Q: What does r2SCAN give for CsCl-type RuAl (under biaxial strain of +2% in the (111) plane) (remark: without LO-TO splitting)?
A: The ω$_{max}$(Γ) is 336 cm-1.

Task: estimate the PBE+U result for CaTlNiO$_{4}$ (P2$_{1}$2$_{1}$2$_{1}$).
Answer: net spin moment 0.00 Bohr magnetons per atom

Q: What does r2SCAN give for Cd$_{4}$MgSe$_{5}$ (I$\bar{4}$m2)?
A: The calculated band gap is 1.37 eV.

Task: estimate the PBEsol result for ThIrZn (P$\bar{6}$2m).
Answer: ΔH$_{f}$ -0.70 eV/atom

Q: What does PET-OMat-S (machine-learned potential) give for Zr2Rh (I4/mcm) (-2.25% biaxial strain in the (001) plane)?
A: The strain energy per atom is 9.612 meV atom⁻¹ and the direction-averaged in-plane stress σ$_{ip}$ (positive for tension) is -3.050 GPa.

Q: What does SevenNet-0 (machine-learned potential) give for Hf$_{5}$TaN$_{6}$ (Amm2) (under biaxial strain of +1.6% in the (001) plane)?
A: The V/N is 11.7 Å³ per atom.

Task: estimate the PBEsol result for NiPt (P$\bar{6}$m2) (under uniaxial strain of +1.2% in the [0001] direction).
Answer: V/N 13.1 Å³ per atom

Task: estimate the PBEsol result for MgCdZn$_{2}$S$_{4}$ (Amm2) (under biaxial strain of +2.4% in the (010) plane).
Answer: harmonic mean of the directional hole effective masses 0.408 m_0, strain energy per atom 8.621 meV atom⁻¹ and direction-averaged in-plane stress σ$_{ip}$ (positive for tension) 2.799 GPa

Q: What does PBE give for Sr$_{2}$Ca$_{2}$Fe$_{4}$Ge$_{3}$ (Cmcm)?
A: The net spin moment is 0.65 Bohr magnetons per atom.

Q: What does PBE give for HgCdS$_{2}$ (Cm) (remark: doubtful: the gap is so narrow that the bands may be inverted)?
A: The harmonic mean of the directional hole effective masses is 0.127 m_0.

Q: What does PBEsol+D3(BJ) give for Ca2In2O5 (Ima2)?
A: The calculated minimum direct band gap is 1.102 eV.

Q: What does PBEsol give for SnGeSi8C10 (Pm)?
A: The d$_{min}$(C–first shell) is 1.852 Å and the longest C–X distance (X = first-shell neighbor) is 2.135 Å.